Simulation summary

gaseous Li(iPr-amd) (iPr-amd: N,N'-diisopropylacetamidinato) was studied in PBE0-D3(BJ), where its R(Li-N), central atom-ligand equals 1.873 Å, its q_IAO of the central Li equals 0.83 e and its Bader charge of the central Li atom equals 0.91 e.